First-principles data

compound	case	theory	remark	initial-state Ga 1s binding-energy shift (relative to its element's mean in the defect-free film) [eV]	initial-state Ga 1s binding-energy shift (relative to the same atom without the defect) [eV]
amorphous InGaZnO4 (a-InGaZnO4)	Ga atom (bonded to 5 O; to 6 O without the defect; 2.19 Å from the defect) at an O vacancy (charge +2; the missing O was bonded to 1 In, 2 Ga and 1 Zn; nearest metals Ga at 2.2 Å, Ga at 2.2 Å, In at 2.3 Å, Zn at 2.7 Å and In at 3.3 Å)	r²SCAN	not checked against measurements; a learned potential made the glass; without the cell's charged background, about 0.2 eV higher per unit of positive charge; with the core hole its sign may differ	0.10	0.54